elementary step MoI2* → MoI* + I* on Si-terminated MoSi2(10-11) (hexagonal phase); r2SCAN+rVV10//rev-vdW-DF2 (remark: the same calculation in rev-vdW-DF2 missed its lab check; the surface itself rearranges); activation barrier from the adsorbed reactant 0.27 eV
zinc blende GaN with Er on 25% of the cation sites, stress-free, one quasi-random Ga36Er12N48 cell; HSE06 on r2SCAN+rVV10 geometries (remark: this method missed its lab check; 4f levels left out); calculated band gap (counting any defect levels) 3.04 eV
•C≡Si3 defect near the interface of SiO2 on polar-face 4H-SiC in model 4, 0.8 Å into the 4H-SiC from interface 2, the C face, (000-1), of 4H-SiC against SiO2, total charge 0, reaction: C• + H2 → C-H + H; DFT (r2SCAN) (remark: one path at one site in one model; the products have a lower arrangement; the same calculation in HSE06 missed its lab check); reverse barrier 0.44 eV
gas-phase reaction Te(NMe2)2 → TeH(NMe2) + MeN=CH2; r2SCAN-D4//PBE0-D3(BJ) (remark: not checked against measurements); reaction enthalpy at 298 K 72.9 kJ/mol
reaction Si2H6* + Cl* → SiH3SiH2* + HCl* on Si-terminated NiSi2(111); RPBE//rev-vdW-DF2 (remark: not checked against measurements); reaction energy (each species adsorbed separately) 0.56 eV
Lu3Ge4 (#63), crystal structure from r²SCAN, cell edges a, b, c in order of increasing length; LAK; product ρλ of resistivity and mean free path (constant mean free path, along a) 22.0 ×10⁻¹⁶ Ω m²; product ρλ of resistivity and mean free path (constant mean free path, along b) 35.2 ×10⁻¹⁶ Ω m²; product ρλ of resistivity and mean free path (constant mean free path, along c) 25.5 ×10⁻¹⁶ Ω m²; product ρλ of resistivity and mean free path (constant mean free path, from the conductivity's mean over directions) 26.5 ×10⁻¹⁶ Ω m²
gas-phase reaction RuI3 → RuI2 + I; PBE0-D3(BJ); Ru-I distance to the leaving ligand in the reactant 2.523 Å; total Wiberg-Mayer bond order to the leaving ligand 0.92; relaxed force constant of the bond that breaks 178 N/m; Bader charge on the leaving ligand in the reactant -0.26 e; electronic dissociation energy to unrelaxed fragments 240 kJ/mol
GaN, V_N defect, net spin moment: 0 μB for charge +3, 1 μB for charge +2; HISS (remark: one charge is never the lowest (negative U); from an extrapolated curve; such barriers missed their lab check, and real ones can be far lower); classical capture barrier from the configuration-coordinate curves (electron capture at charge +3) 1.24 eV
[Ca(H2PO4)(H2O)7]⁺ cation in water, dodecahedral, singlet, ligand bound by 1 phosphoryl O, protonated at phosphoryl O ×2; ligand, in any protonation state: phosphate; B3LYP-D4/C-PCM with no outer waters; bond length from Ca to the ligand's phosphoryl O 2.464 Å; shortest bond length from Ca to water 2.437 Å; longest bond length from Ca to water 2.562 Å
ZnO (wurtzite), Cd content 25% of cation sites, stress-free, one Zn36Cd12O48 SQS, most favourable unconstrained ferroelectric reversal path identified in a cell of 48 f.u.; r2SCAN+rVV10 (remark: not checked against measurements); switching barrier 58.3 meV per formula unit
amorphous 2:1:2 indium-gallium-zinc oxide, Zn atom (neighbours O at 1.98, 2.00 and 2.12 Å; H at 1.60 Å; nearest metal Ga at 2.85 Å; 1.6 Å from the defect) at an O vacancy holding one H (charge +1; as H on metal; the missing O was bonded to 2 In, 1 Ga and 1 Zn; nearest metals Zn at 1.9 Å, In at 2.2 Å, Ga at 2.4 Å, In at 2.6 Å and Zn at 3.1 Å); LAK ΔSCF on r2SCAN geometries (remark: not checked against measurements; a learned potential made the glass; without the cell's charged background, about 0.2 eV higher per unit of positive charge); core-level Zn 2p binding-energy shift (relative to its element's mean in the defect-free film) 0.65 eV
one Ir atom on free-standing monolayer 1H-WS2 with O in place of one S of the upper face; RPBE on r2SCAN+rVV10 geometries (remark: the same calculation in r2SCAN+rVV10 missed its lab check; a lower state that displaces an atom of the sheet isn't counted); binding energy (at its deepest site, against the free atom, positive if bound) 2.07 eV; energy relative to an adatom on the pristine sheet (at its deepest site) -0.01 eV
SiO2(101) (α-cristobalite, 4.9 F nm⁻²), intact adsorbed AlMe2Cl, at a coverage of 0.61/nm²; r2SCAN on r2SCAN+rVV10 geometries; shift of the vacuum level by the adsorbate (relative to the adsorbate-free surface) 0.08 eV
CF3CF2CHOH⁻/C2F5CH2OH DEA channel (gas phase, H atom loss with anion rearrangement), parent molecule: 2,2,3,3,3-pentafluoro-1-propanol; B2GP-PLYP-D3(BJ)//ωB97X-D3(BJ) (remark: not checked against measurements); thermochemical threshold energy at 0 K 0.27 eV
bare (110) face of molybdenum, reaction MoOCl4 → MoOCl3* + Cl* at a full inhibitor layer of ethanol (bound by EtOH → C2H5O* + ½ H2; 5.9 per nm²), less one molecule per cell,, surface cell area 1.54 nm²; r2SCAN+rVV10 (remark: not checked against measurements; other bonds change too; the inhibitors move aside, over an unknown barrier; the reference layer relaxed to a lower form); reaction energy (from the separated reactants to the adsorbed products) -4.96 eV
H2SO4-mediated Si–N bond cleavage in the Si(NH2)3-NH2 cluster model of SiN_x in water, associative route in 1 M pre-associated etchant with 3 extra explicit solvent waters; r2SCAN-D4/SMD//B3LYP-D4 (remark: this method missed its lab check; the change with temperature is unreliable; ωB97M-V's Si-N barriers are far below those from measured etch rates); log10 of the Eyring rate per bond in s⁻¹ (80 °C, 1 mol/L of preassociated etchant) 6.8; log10 of the Eyring rate per bond in s⁻¹ (160 °C, 1 mol/L of preassociated etchant) 8.3